Computed values

thermal ALD of MoSi₂ on Si-terminated hexagonal MoSi₂(10-11) from MoOCl₄, then SiCl₄, then H₂, doses: 10 Pa for 2 s then 100 Pa for 10 s then 100 Pa for 10 s, with 5 s purges; a mean-field microkinetic model on optB88-vdW//rev-vdW-DF2 (worse than guessing on published processes) (remark: this model missed its lab check; some by-products' volatility is assumed; saturation is unsure, as dense layers rebuild the surface; no growth of MoSi2, with solid MoCl2 favoured; that may be false, as this functional puts deposition too far uphill); net Mo growth per cycle at 100 °C: 0.00 atoms/nm²; net Si growth per cycle at 100 °C: 0.00 atoms/nm²; net Mo growth per cycle at 200 °C: 0.00 atoms/nm²; net Si growth per cycle at 200 °C: 0.00 atoms/nm²
thermal ALD of Mo5Si3 on Si-terminated Mo5Si3(110) from Mo(CO)6, then SiHCl3, then H2, doses: 10 Pa for 2 s then 100 Pa for 10 s then 100 Pa for 10 s, with 5 s purges; a mean-field microkinetic model on optB88-vdW//rev-vdW-DF2 (worse than guessing on published processes) (remark: this model missed its lab check; growth from the precursor alone may be false; the model has no sink for the precursor's carbon, so any that stays limits growth; some by-products' volatility is assumed; unlimited, CVD-like growth from an endless supply of gas, off the film's composition); net Mo growth per cycle at 400 °C: 0.99 atoms/nm²; net Si growth per cycle at 400 °C: 0.34 atoms/nm²